r²SCAN predicts that Zr4BS3 (Cmmm, No. 65) has a shortest Zr–B bond length of 2.32 angstrom and a shortest Zr–S bond length of 2.61 angstrom.
r²SCAN gives Ti5FeZn4 (P4/mmm) an average interband contribution to Im(ε) in the 800–2500 nm range of 32.